Computed values

GeSi2C2Sn (P3m1, No. 156) by SevenNet-0 (machine-learned potential) -> elastic constant C44 37.11 GPa
alpha-cristobalite silicon dioxide, neutral Si vacancy defect (Vac_Si), 24-atom simulation cell, Si-rich chemical potentials by PBE -> formation energy 15.38 eV
Mo2Ni3P (P63/mmc, No. 194), (10-10) face, film 12.2 angstroms in thickness by PBEsol -> surface energy 2.88 J/m²
Ta2BP (R-3m, No. 166), (11-20) face, film 5.0 angstroms in thickness by PBEsol -> surface energy 2.73 J/m²
TaNbN2 (P-6m2, No. 187), vanadium dopant on a Ta site, 25% V doping by PBEsol -> lattice constant a 2.933 Å, lattice constant c 5.481 Å, mean distance from the doped site to its 6 nearest neighbours 2.147 Å, change in volume per atom -2.278 %
gallium(II) selenide, nanosheet by PBEsol -> electron affinity 3.63 eV
SnSSe (P3m1), neutral Se-on-Sn antisite (site 1 of 2), 24-atom cell, from the pure elements by revPBE+D3(BJ) -> formation energy 1.72 eV
BaSrZrSnO6 (I4/mmm, No. 139) by MACE-MPA-0 (machine-learned potential) -> highest zone-centre vibration of the computed cell 785.4 cm⁻¹
GaScAl2B2N6 (Cm, No. 8) by PBE -> mean distance from Al to its 4 nearest neighbours 1.907 Å, mean distance from Sc to its 4 nearest neighbours 2.054 Å
WSSe (R3m), sheet, 3 layers by RPBE (remark: doubtful) -> mean electron effective mass 0.66 electron masses
Mn2Au5 (C2/m), (100) surface, 9.0 Å film by PBEsol -> net magnetic moment 1.25 μB per atom
titanium, film with its surfaces parallel to the (001) planes, ~12 Å thick, outermost Ti replaced by Fe by LDA -> density of states within about 0.2 eV of the Fermi level 1.877 states/eV per atom, spin polarisation near the Fermi level -49.79 %, largest spin moment on one atom 2.226 μB
Pb4Hf2ZrSnO12 (Amm2, No. 38) by r2SCAN -> volume 14.2 Å³ per atom
Hf2S2TeSe (P-1, No. 2) by LDA (remark: doubtful: it includes the strain energy of another functional's geometry) -> formation energy -1.37 eV per atom
YSc3AlN5 (Cm, No. 8), neutral Sc vacancy defect (Vac_Sc) (site 1 of 3), supercell of 50 atoms by PBEsol -> net spin moment of the cell 0.973 μB, largest spin moment on one atom 0.188 μB
potassium aluminum tetrafluoride (P4/mbm, No. 127), neutral K vacancy defect (Vac_K), supercell size: 24 atoms, reference: pure elements by PBE+D3 (remark: doubtful: it includes the strain energy of another functional's geometry) -> formation energy 6.99 eV
T′-phase lanthanum cuprate, (100) face, film 4.0 angstroms in thickness by PET-OMat-S (machine-learned potential) -> surface energy 0.88 J/m²
InBP2 (R3m, No. 160) by PBEsol -> density of states within about 0.2 eV of the Fermi level 0.098 states/eV per atom
Ti2ZrS6 (P-3m1, No. 164), neutral S vacancy defect (Vac_S) (site 1 of 3), supercell size: 36 atoms, reference: pure elements by r²SCAN+D3(BJ) -> formation energy 3.72 eV
Zr2Ga (I4/mcm, No. 140), Si dopant on a Ga site (Si_Ga), 1-in-8 replacement by PBEsol -> substitution energy -1.05 eV
GeSiN2O (P21, No. 4) by PBEsol -> lattice constant a 5.370 Å, lattice constant b 4.987 Å, lattice constant c 5.386 Å, density 3.730 g/cm³, mean distance to the nearest neighbour 1.698 Å, β of the conventional cell 116.7 °
hexagonal barium chloride by MACE-MPA-0 (machine-learned potential) -> formation energy -2.66 eV per atom [expt.: BaCl2 (Pnma): formation enthalpy = -860.1 kJ/mol (298.15 K)]
PbHg2Sn2S5 (I4/mmm, No. 139) by PET-OMat-S (machine-learned potential) (remark: doubtful: the cell's symmetry or starting geometry may have kept it from a lower structure) -> volume 24.1 Å³ per atom
CdZnTe2 (P3m1, No. 156), (11-20) face, film 4.5 angstroms in thickness by HSE06@PBE -> computed smallest direct gap 3.107 eV